- SnNa4Se4 (P-421c): HSEsol computed electronic band gap 2.37 eV; vs observed: SnNa4Se4 (tetragonal): band gap = 2.17 eV (single crystal)
- Cu2CdGeS3Te (Cm), (010) surface, 7.9 Å film: PET-OMAD-S+D3(BJ) (machine-learned potential) γ_surf 0.79 J/m²
- ScAu8Ag2 (C2/m), (100) surface, 7.1 Å film: r²SCAN (remark: doubtful) density of states within about 0.2 eV of the Fermi energy 0.332 states/eV per atom
- Au3PdNi3La2 (Cm): r²SCAN (remark: doubtful: the cell and its end members may not have kept one structure) energy of mixing ΔE_mix (reference states: La2Ni3Pd4 and La2Ni3Au4, both in space group Fmmm) -10.30 meV atom⁻¹
- SrCa2Al (P4/mmm), (110) surface, 5.3 Å film: r²SCAN vacuum work function 2.75 eV
- AlCuPt2 (P4/mmm), Cd substituting for Cu, 1 in 8: r2SCAN+D3(BJ) density of states within about 0.4 eV of the Fermi energy 0.195 states/eV per atom
- CdAg2SiS3Se (Cm), (010) surface, 7.8 Å film: r²SCAN E_vac − E_CBM 4.30 eV
- ordered Zr0.5Ti0.5I2 (Cm), 2D sheet, 2 layers: TM (remark: doubtful) IP 4.06 eV